| Compound | System | Functional | Remark | Result |
|---|---|---|---|---|
| reaction Zn(GeH$_3$)Cl(g) → ZnCl(g) + GeH$_3$(g) | - | r2SCAN-D4//ωB97X-D3(BJ) | not checked against measurements | bond strength (BDE, 0 K) 2.88 eV |
| unsupported 6-cation-layer (001) slab cleaved from ferroelectric o-ZrO$_2$ (Pca21) | bulk P ∥ c, 1×2 cell, 1 × [F⁻(ads) on the +P face, substitutional F_O on the −P face] per 53 Å² cell | r2SCAN+rVV10 | not checked against measurements | average metal–fluorine bond distance for F bonded to 2 cations at the positively poled surface 2.14 Å; mean Bader partial charge on fluorine atoms bridging 2 cations at the face toward which the polarization points -0.76 e; average metal–oxygen bond distance for O bonded to 2 cations at the positively poled surface 1.98 Å; mean Bader partial charge on oxygen atoms bridging 2 cations at the face toward which the polarization points -1.23 e; average metal–oxygen bond distance for O bonded to 4 cations at the positively poled surface 2.27 Å; mean Bader partial charge on oxygen atoms bridging 4 cations at the face toward which the polarization points -1.37 e |